With r2SCAN meta-GGA, we obtain for the (111) CTB in aluminum arsenide [F-43m, cubic] (twinned by rotation, not reflection, normal strain −3%, stress held constant and its work counted, boundary recurring every 35 Å) (remark: not checked against measurements; a shift away from the gap comes only from the repetition) a theoretical narrowing of the energy gap Eg of -0.048 eV, a ΔE_VBM (E_VBM minus that of the perfect crystal) of -0.001 eV and a ΔEc relative to the perfect crystal (positive = higher in energy) of 0.047 eV.
Calculations on the inversion domain boundary of the type IDB* on (10-10) in CdS [P63mc] (after sliding sideways from the ideal structure, under 2% compressive biaxial strain in the plane, repeated every 30 Å) with TASK on r²SCAN geometries (remark: not checked against measurements; a shift away from the gap comes only from the repetition) yield a theoretical narrowing of the energy gap Eg of -0.005 eV, a ΔE_VBM (E_VBM minus that of the perfect crystal) of 0.010 eV and a ΔEc relative to the perfect crystal (positive = higher in energy) of 0.014 eV.
With HSE06 on r²SCAN geometries, we obtain for the antiphase domain boundary on (110) in indium(III) phosphide [F-43m, cubic] (periodic faults 28 Å apart, after lateral sliding from ideal registry, at −3% strain along the plane normal, accounting for work done against the constant load) (remark: not checked against measurements; a shift away from the gap comes only from the repetition) a theoretical narrowing of the energy gap Eg of 0.324 eV, a ΔE_VBM (E_VBM minus that of the perfect crystal) of 0.348 eV and a ΔEc relative to the perfect crystal (positive = higher in energy) of 0.024 eV.
Calculations on the (111) CTB in gallium antimonide [F-43m, cubic] (twinned by rotation, not reflection, normal strain −3%, stress held constant and its work counted, boundary recurring every 34 Å) with HSE06 on r²SCAN geometries (remark: not checked against measurements; a shift away from the gap comes only from the repetition) yield a theoretical narrowing of the energy gap Eg of 0.046 eV, a ΔE_VBM (E_VBM minus that of the perfect crystal) of -0.004 eV and a ΔEc relative to the perfect crystal (positive = higher in energy) of -0.050 eV.
Calculations on the double Shockley-type stacking fault (DSSF) with Zhdanov notation (5,1) on (0001) in silicon carbide [P6₃mc, hexagonal] (6H stacking, Zhdanov indices ordered towards the Si face, with a fault periodicity of 45 Å) with r2SCAN meta-GGA (remark: not checked against measurements; a shift away from the gap comes only from the repetition) yield a theoretical narrowing of the energy gap Eg of 0.345 eV, a ΔE_VBM (E_VBM minus that of the perfect crystal) of -0.006 eV and a ΔEc relative to the perfect crystal (positive = higher in energy) of -0.351 eV.